First-principles data

At the DD-RSH-CAM with spin-orbit coupling level, LiGaO2 (P41212) shows a calculated lowest direct band-to-band transition energy minus band gap in DD-RSH-CAM of 0.00 eV.